Relaxed structures from a DFT study of C on As's site at the Al core of the 90° Shockley partial in AlAs (F-43m)

They can include metastable forms and reference structures, such as a clean host or a free molecule. Learned potentials proposed many of the starting structures, and made any amorphous part.

The defect in the dipole's cell (Al288As287C, net moment 1 μB), relaxed in r2SCAN:
576
Lattice="19.6482 -19.728 0.0167 22.0094 19.728 -0.0284 0 0 16.0645" pbc="T T T"
Al 22.743 -16.012 0.012
As 22.636 -13.554 0.009
Al 18.007 -12.735 0.011
Al 24.923 -12.693 0.008
As 10.988 -10.26 0.025
As 17.981 -10.272 0.01
As 24.903 -10.246 0.007
Al 13.319 -9.413 0.013
Al 20.304 -9.449 0.009
Al 27.213 -9.443 0.004
As 20.346 -6.987 0.01
As 27.236 -6.992 0.01
As 13.356 -6.929 0.01
Al 15.717 -6.157 0.007
Al 22.667 -6.156 0.01
Al 29.548 -6.206 0.029
Al 8.663 -6.073 0.018
As 22.797 -3.693 0.009
As 29.612 -3.742 0.025
As 8.628 -3.585 0.021
Al 3.847 -2.866 0.011
Al 18.2 -2.881 0.006
Al 25.125 -2.861 0.009
As 18.475 -0.428 0.03
As 10.887 -0.246 0.006
Al 1.122 0.421 0
Al 20.827 0.417 0.013
Al 8.119 0.501 0.023
Al 13.745 0.503 0.009
As 35.476 2.827 -0.004
As 14.213 2.909 -0.003
As 21.15 2.868 0.006
Al 16.56 3.676 0.005
Al 23.494 3.711 0.008
As 16.689 6.132 0.008
As 30.644 6.122 0.028
As 9.864 6.197 -0.009
As 23.62 6.173 0.006
Al 12.163 6.98 -0.004
Al 19 6.964 0.004
Al 25.958 6.993 0.011
Al 32.984 6.973 0.001
As 12.157 9.417 0.003
As 19.05 9.424 0.005
As 26.009 9.465 0.002
Al 14.464 10.202 0.023
Al 21.355 10.268 -0.003
Al 28.341 10.302 0.011
As 21.332 12.733 -0.012
As 28.343 12.782 -0.005
Al 16.731 13.477 -0.013
Al 23.643 13.564 -0.013
As 3.466 -0.418 0.053
Al 30.628 3.636 0.081
As 14.445 12.642 0.053
Al 31.937 -3.028 0.195
As 32.501 -0.619 0.651
As 34.784 -0.625 1.728
As 16.984 -16.846 2.006
Al 19.295 -16.014 2.013
As 19.177 -13.558 2.016
As 26.069 -13.514 2.003
Al 14.476 -12.762 2.018
Al 21.486 -12.73 2.017
As 14.477 -10.277 2.018
As 21.457 -10.272 2.015
As 28.339 -10.263 2.009
Al 16.814 -9.451 2.021
Al 30.653 -9.508 2.02
Al 9.828 -9.39 2.036
Al 23.764 -9.438 2.018
As 30.644 -7.077 2.029
As 16.861 -6.981 2.024
As 23.8 -6.982 2.016
As 9.85 -6.889 2.032
Al 19.199 -6.162 2.018
Al 26.11 -6.165 2.018
Al 12.19 -6.04 2.011
As 19.328 -3.7 2.022
As 26.218 -3.706 2.016
As 5.085 -3.649 2.023
As 12.264 -3.55 1.977
Al 35.167 -3.054 1.993
Al 21.669 -2.864 2.014
Al 28.535 -2.906 2.04
Al 14.664 -2.846 1.971
As 14.885 -0.396 2.001
As 21.985 -0.411 1.998
As 28.867 -0.449 1.986
Al 4.677 0.446 2.011
Al 17.283 0.409 2.002
Al 24.359 0.423 1.966
Al 39.341 0.429 1.96
As 17.672 2.848 2.008
As 4.244 2.883 1.997
As 24.671 2.876 2
Al 34.19 3.585 2.007
Al 20.002 3.688 2.007
Al 27.051 3.672 2.019
Al 6.502 3.772 1.995
As 20.143 6.148 2.01
As 27.132 6.149 2.011
As 34.149 6.085 1.998
As 13.264 6.172 2.021
Al 8.712 7.03 1.983
Al 15.574 6.954 2.025
Al 22.462 6.992 2.01
Al 29.48 6.962 2.046
As 15.603 9.402 2.031
As 22.519 9.458 2.006
As 29.516 9.456 2.019
Al 17.899 10.237 2.013
Al 24.841 10.294 2.007
As 17.873 12.694 2.008
As 24.833 12.763 1.997
Al 20.164 13.542 1.996
Al 27.159 13.609 2.005
As 20.057 16.003 1.977
Al 22.345 16.848 1.976
As 22.02 19.305 1.975
Al 32.949 -6.331 2.098
Al 7.428 -2.788 2.072
As 7.095 -0.327 2.079
As 31.765 2.797 2.121
As 10.899 2.905 2.053
Al 13.192 3.727 2.066
As 32.925 -3.912 2.206
Al 31.155 0.405 2.4
Al 10.835 0.475 2.515
As 38.14 -0.424 3.909
Al 35.744 0.404 3.873
As 20.455 -16.852 4.017
Al 22.749 -16.014 4.026
As 15.677 -13.571 4.021
As 22.635 -13.56 4.024
Al 18.004 -12.744 4.023
Al 24.928 -12.725 4.026
As 10.991 -10.275 4.033
As 17.984 -10.281 4.022
As 24.892 -10.276 4.025
Al 20.305 -9.454 4.023
Al 27.194 -9.468 4.022
Al 13.317 -9.41 4.022
As 20.35 -6.994 4.021
As 27.199 -7.03 4.028
As 13.349 -6.92 4.014
Al 29.509 -6.279 4.035
Al 22.667 -6.156 4.022
Al 15.701 -6.117 4.024
Al 8.723 -5.941 4.036
As 29.525 -3.86 4.043
As 36.298 -3.774 4.033
As 22.795 -3.699 4.017
As 15.787 -3.645 4.031
As 8.825 -3.406 4.038
Al 3.829 -2.867 4.017
Al 18.162 -2.865 4.019
Al 25.118 -2.865 4.025
Al 11.381 -2.377 3.994
As 3.506 -0.41 3.99
C 11.799 -0.425 3.962
As 18.423 -0.41 4.018
As 25.416 -0.414 3.996
Al 1.165 0.425 3.984
Al 20.81 0.417 3.998
Al 27.765 0.378 4.027
As 14.258 2.741 4.01
As 28.202 2.834 4.043
As 21.156 2.867 4.004
As 35.448 2.85 3.996
As 7.577 3.026 4.025
Al 16.542 3.642 4.024
Al 23.504 3.703 4.005
Al 37.79 3.692 3.981
Al 9.845 3.87 4.035
As 16.689 6.109 4.026
As 23.631 6.171 4.009
As 9.848 6.29 4.005
Al 12.158 7.025 4.023
Al 18.996 6.954 4.019
Al 25.968 7.003 4.013
Al 32.983 6.956 4.014
As 19.047 9.415 4.016
As 12.155 9.458 4.022
As 26.028 9.482 4.009
Al 14.47 10.208 4.047
Al 21.351 10.264 4.013
Al 28.363 10.338 4.019
As 21.328 12.727 4.003
As 28.396 12.837 4.006
Al 16.729 13.499 4.022
Al 23.637 13.562 3.999
As 23.53 16.023 3.984
Al 18.895 16.85 3.974
Al 13.66 0.243 4.059
Al 8.177 0.649 4.111
Al 30.612 3.609 4.135
As 30.643 6.102 4.072
As 14.457 12.64 4.081
Al 31.78 -3.024 4.194
As 31.458 -0.64 4.566
Al 10.638 0.451 5.315
As 34.888 -0.476 5.948
Al 39.327 0.418 5.929
As 10.96 2.866 5.948
As 16.965 -16.855 6.018
Al 19.285 -16.028 6.025
As 19.17 -13.568 6.032
As 26.062 -13.514 6.048
Al 14.507 -12.732 6.031
Al 21.481 -12.74 6.035
As 14.491 -10.26 6.024
As 21.449 -10.281 6.034
As 28.338 -10.248 6.037
Al 30.653 -9.486 6.048
Al 9.828 -9.398 6.036
Al 16.825 -9.444 6.026
Al 23.755 -9.446 6.031
As 16.87 -6.98 6.018
As 23.785 -6.993 6.034
As 9.849 -6.898 6.033
Al 19.203 -6.161 6.024
Al 26.094 -6.181 6.036
Al 12.188 -6.035 6.013
As 5.051 -3.678 6.017
As 19.33 -3.702 6.014
As 26.183 -3.734 6.04
As 12.26 -3.539 6.02
Al 21.666 -2.865 6.018
Al 28.482 -2.909 6.029
Al 35.145 -2.941 6.03
Al 7.376 -2.795 5.987
As 28.921 -0.523 5.958
As 6.891 -0.364 5.995
As 21.959 -0.413 5.995
Al 4.575 0.432 6.017
Al 17.277 0.411 6.045
Al 24.3 0.431 5.999
As 17.707 2.85 6.02
As 4.219 2.881 6.023
As 24.649 2.882 6.018
Al 13.234 3.717 5.986
Al 20.026 3.686 6.015
Al 27.017 3.698 6.025
Al 34.259 3.678 6.042
Al 6.479 3.767 6.047
As 20.156 6.149 6.022
As 34.19 6.15 6.02
As 13.279 6.169 6.011
As 27.118 6.168 6.027
Al 8.703 7.044 6.019
Al 15.584 6.963 6.034
Al 22.473 6.987 6.018
As 22.52 9.452 6.017
As 29.511 9.464 6.029
Al 17.909 10.235 6.025
Al 24.84 10.283 6.015
As 17.887 12.687 6.019
As 24.821 12.749 6.005
Al 20.17 13.554 6.008
Al 27.143 13.587 6.003
As 20.061 16.018 5.987
Al 22.352 16.858 5.99
As 22.046 19.319 5.962
As 30.649 -7.05 6.054
Al 32.953 -6.286 6.101
Al 14.66 -2.807 6.087
As 14.881 -0.357 6.132
Al 29.466 6.978 6.055
As 15.61 9.41 6.051
As 32.924 -3.852 6.169
As 31.93 2.805 6.154
Al 32.624 0.417 6.385
As 10.245 -0.419 7.643
Al 10.861 -2.799 7.945
Al 27.791 0.398 7.919
Al 36.007 0.402 7.903
As 20.443 -16.858 8.037
Al 22.736 -16.02 8.046
As 15.682 -13.56 8.043
As 22.634 -13.56 8.044
Al 18.008 -12.738 8.042
Al 24.919 -12.694 8.043
As 10.984 -10.271 8.048
As 17.98 -10.274 8.039
As 24.9 -10.245 8.042
Al 13.317 -9.425 8.029
Al 20.302 -9.45 8.041
Al 27.206 -9.433 8.042
As 20.34 -6.988 8.039
As 27.231 -6.985 8.046
As 13.361 -6.945 8.004
Al 15.718 -6.161 8.031
Al 22.658 -6.155 8.039
Al 8.62 -6.124 8.044
As 36.302 -3.797 8.016
As 8.537 -3.666 8.034
As 15.86 -3.708 8.031
As 22.775 -3.694 8.036
Al 3.848 -2.86 8.032
Al 18.209 -2.875 8.031
Al 25.094 -2.856 8.03
As 18.523 -0.428 7.991
As 25.415 -0.405 8.008
As 38.315 -0.433 7.984
Al 1.164 0.419 8.025
Al 7.969 0.421 8.036
Al 20.849 0.419 8.002
As 28.191 2.848 8.025
As 35.48 2.832 8.035
As 7.62 2.883 8.02
As 21.167 2.87 8.026
As 14.379 3.005 8.018
Al 9.879 3.747 7.959
Al 23.503 3.708 8.028
Al 37.803 3.705 8.015
Al 16.665 3.751 8.031
As 9.855 6.196 7.992
As 16.746 6.192 8.041
As 23.622 6.17 8.031
Al 12.155 6.988 8.016
Al 19.044 7 8.033
Al 25.955 6.988 8.036
Al 32.974 6.961 8.027
As 12.156 9.426 8.024
As 19.07 9.452 8.035
As 25.998 9.454 8.03
Al 21.372 10.285 8.025
Al 28.328 10.278 8.038
As 21.34 12.746 8.017
As 28.31 12.747 8.021
Al 16.732 13.484 8.023
Al 23.649 13.572 8.014
As 23.544 16.034 8
Al 18.909 16.829 8.005
Al 29.543 -6.199 8.057
As 29.601 -3.742 8.051
As 3.525 -0.406 8.065
Al 30.599 3.601 8.109
As 30.636 6.097 8.059
Al 14.461 10.22 8.057
As 14.441 12.664 8.096
Al 31.917 -3.015 8.231
Al 13.96 0.602 8.269
As 32.462 -0.604 8.715
Al 11.642 0.615 9.388
As 34.769 -0.616 9.762
As 12.263 -3.584 9.909
As 16.991 -16.845 10.042
Al 19.303 -16.017 10.049
As 19.179 -13.559 10.05
As 26.067 -13.526 10.033
Al 14.47 -12.765 10.048
As 14.47 -10.28 10.044
As 21.454 -10.275 10.049
As 28.341 -10.275 10.036
Al 16.811 -9.46 10.049
Al 30.655 -9.516 10.044
As 30.648 -7.085 10.048
As 16.858 -6.993 10.05
As 23.789 -6.984 10.048
As 9.847 -6.914 10.05
Al 19.193 -6.166 10.048
Al 26.1 -6.171 10.05
Al 12.196 -6.072 9.992
As 26.189 -3.712 10.04
Al 35.157 -3.043 10.032
Al 21.659 -2.862 10.045
Al 28.5 -2.921 10.048
Al 14.704 -2.841 10.014
As 28.784 -0.459 9.976
As 21.939 -0.406 10.036
Al 17.529 0.402 10.05
Al 24.282 0.435 10.008
Al 39.381 0.434 10
As 4.23 2.865 10.032
As 10.956 2.932 9.97
As 17.747 2.861 10.038
As 24.653 2.883 10.042
Al 34.186 3.578 10.04
Al 20.051 3.701 10.043
Al 27.03 3.684 10.043
Al 6.485 3.756 10.002
Al 13.222 3.799 10.001
As 34.139 6.079 10.029
As 13.291 6.232 10.04
As 20.169 6.16 10.042
As 27.121 6.155 10.047
Al 8.713 7.015 9.994
Al 15.601 6.989 10.045
Al 22.48 6.998 10.041
As 29.511 9.442 10.047
As 22.523 9.462 10.037
Al 17.915 10.253 10.044
Al 24.841 10.29 10.037
As 17.885 12.707 10.041
As 24.823 12.757 10.028
Al 20.176 13.549 10.029
Al 27.145 13.59 10.031
As 20.071 16.009 10.013
Al 22.36 16.852 10.011
As 22.066 19.311 10.012
Al 21.488 -12.734 10.052
Al 9.825 -9.409 10.062
Al 23.759 -9.439 10.051
Al 32.941 -6.303 10.144
As 5.056 -3.671 10.053
As 19.325 -3.702 10.052
Al 7.382 -2.805 10.076
As 15.262 -0.444 10.059
Al 4.694 0.426 10.078
Al 29.474 6.951 10.072
As 15.617 9.43 10.06
As 7.083 -0.348 10.188
As 31.746 2.774 10.167
As 32.897 -3.868 10.269
Al 31.04 0.399 10.451
As 11.774 -0.397 11.718
As 38.15 -0.423 11.933
Al 35.759 0.414 11.883
Al 13.313 -9.41 12.05
As 13.34 -6.92 12.033
As 29.488 -3.919 12.04
Al 25.101 -2.87 12.048
Al 11.2 -2.78 11.974
As 25.358 -0.412 12.033
Al 1.187 0.424 12.04
Al 14.072 0.388 12
Al 27.676 0.41 11.953
As 14.301 2.859 11.995
As 35.455 2.857 12.025
As 7.567 2.994 12.033
Al 16.601 3.683 12.031
Al 37.797 3.7 12.012
Al 9.845 3.811 11.979
As 16.714 6.139 12.049
As 9.854 6.245 12.005
Al 12.154 7.025 12.039
Al 19.018 6.969 12.046
Al 32.98 6.955 12.046
As 19.058 9.426 12.048
As 26.018 9.476 12.046
Al 21.361 10.269 12.045
Al 28.353 10.314 12.048
As 21.334 12.731 12.037
As 28.368 12.804 12.036
Al 23.641 13.561 12.036
As 23.535 16.022 12.024
Al 18.901 16.85 12.006
As 20.46 -16.854 12.058
Al 22.756 -16.023 12.062
As 15.674 -13.564 12.054
As 22.637 -13.567 12.06
Al 18.004 -12.743 12.054
Al 24.931 -12.732 12.053
As 10.987 -10.279 12.066
As 17.98 -10.281 12.055
As 24.889 -10.284 12.056
Al 20.301 -9.454 12.055
Al 27.196 -9.495 12.053
As 27.19 -7.056 12.056
As 20.342 -6.993 12.054
Al 29.506 -6.336 12.058
Al 22.659 -6.157 12.054
Al 15.702 -6.147 12.056
Al 8.693 -6.026 12.061
As 36.302 -3.772 12.06
As 15.81 -3.683 12.056
As 22.781 -3.698 12.052
As 8.729 -3.508 12.061
Al 3.834 -2.872 12.057
Al 18.185 -2.868 12.059
As 3.532 -0.413 12.069
As 18.53 -0.421 12.114
Al 20.867 0.421 12.082
As 28.187 2.84 12.073
As 21.167 2.874 12.061
Al 23.504 3.714 12.053
As 30.636 6.106 12.106
As 23.629 6.178 12.052
Al 25.964 7.003 12.052
As 12.152 9.457 12.053
Al 14.47 10.207 12.074
As 14.459 12.641 12.109
Al 16.734 13.498 12.054
Al 30.605 3.618 12.167
Al 31.703 -3.046 12.273
Al 8.075 0.603 12.304
As 31.175 -0.626 12.789
Al 10.408 0.668 13.428
As 28.877 -0.613 13.828
As 34.837 -0.481 13.922
Al 28.475 -3.034 14.044
Al 35.139 -2.947 14.047
Al 39.32 0.42 13.957
As 10.951 2.987 13.985
Al 13.234 3.751 13.992
As 13.282 6.191 14.037
Al 8.725 7.003 14.04
As 24.82 12.745 14.044
Al 20.172 13.55 14.042
Al 27.144 13.576 14.043
As 20.063 16.015 14.019
Al 22.353 16.856 14.026
As 22.033 19.315 13.994
As 16.966 -16.853 14.05
Al 19.287 -16.025 14.06
As 19.169 -13.566 14.065
As 26.07 -13.515 14.078
Al 14.507 -12.721 14.065
Al 21.48 -12.74 14.064
As 21.447 -10.282 14.065
As 28.346 -10.281 14.068
As 14.486 -10.246 14.062
Al 23.753 -9.452 14.061
Al 30.655 -9.502 14.085
Al 9.827 -9.407 14.076
Al 16.825 -9.446 14.063
As 30.648 -7.065 14.09
As 16.868 -6.984 14.059
As 23.779 -6.999 14.063
As 9.849 -6.91 14.07
Al 32.953 -6.305 14.128
Al 19.203 -6.163 14.064
Al 26.091 -6.206 14.064
Al 12.195 -6.075 14.065
As 26.161 -3.754 14.063
As 5.053 -3.691 14.06
As 19.337 -3.704 14.061
As 12.256 -3.587 14.067
Al 14.663 -2.857 14.075
Al 21.674 -2.865 14.066
Al 7.38 -2.83 14.068
As 14.953 -0.403 14.13
As 21.982 -0.413 14.087
Al 4.568 0.426 14.125
Al 17.345 0.412 14.102
Al 24.317 0.439 14.066
As 4.239 2.877 14.064
As 17.682 2.855 14.063
As 24.648 2.889 14.066
Al 20.014 3.691 14.064
Al 27.012 3.702 14.062
Al 34.271 3.691 14.071
Al 6.497 3.773 14.053
As 20.147 6.15 14.061
As 27.118 6.169 14.065
As 34.192 6.16 14.053
Al 15.588 6.966 14.057
Al 22.466 6.989 14.06
Al 29.464 6.984 14.091
As 15.613 9.408 14.078
As 22.516 9.452 14.055
As 29.508 9.467 14.065
Al 17.911 10.233 14.056
Al 24.838 10.28 14.054
As 17.89 12.684 14.051
As 32.921 -3.866 14.194
As 6.886 -0.413 14.187
As 31.938 2.83 14.182
Al 32.609 0.444 14.453
Al 35.97 0.39 15.903
As 36.298 -3.802 16.034
As 25.539 -0.413 16.006
As 38.284 -0.436 15.995
Al 27.936 0.415 15.991
As 28.229 2.861 16.044
Al 37.799 3.704 16.043
Al 9.887 3.757 16.045
As 23.541 16.026 16.037
Al 18.903 16.827 16.029
As 20.448 -16.852 16.07
As 15.68 -13.559 16.073
As 15.847 -3.701 16.06
Al 10.994 -2.742 16.056
As 7.633 2.914 16.051
